First-principles data

## CoAgAl2 (space group Fm-3m)
EAM (force field) results
remark: without LO-TO splitting
top optical phonon: 218 cm-1

## Hf3GeO8 (space group P2/m), neutral V_{Hf} (site 1 of 2), 24-atom host supercell
sX-LDA results
calculated widest gap near the Fermi level: 2.701 eV
calculated gap between filled and empty levels: 2.701 eV
net spin moment of the cell: 4 μB
largest spin moment on one atom: 0.856 μB

## MnPt3Sb8 (space group R-3)
HSE06 results
remark: not the ground state
calculated band gap: 0.00 eV

## Ca2Sn2TeSeO12 (space group C2)
r2SCAN results
energy of formation: -1.86 eV/atom

## GeI2 (space group P-3m1), sheet, layer number N = 1
WC results
calculated smallest direct gap: 2.501 eV

## CrIr(110) (space group P4/mmm), 5.6 Å thick
PBEsol+SOC results
remark: doubtful
largest spin moment on one atom: 2.319 μB
largest orbital moment on one atom, in size: 0.080 μB

## Tl2ZrBr6 (space group C2/m)
LAK results
hole mass (harmonic mean over directions): 1.605 m_e

## TaPd5Al (space group P4/mmm), neutral Pd-on-Ta antisite, 28-atom cell, from the pure elements
PET-MAD-S 1.6 (machine-learned potential) results
defect formation energy: 0.68 eV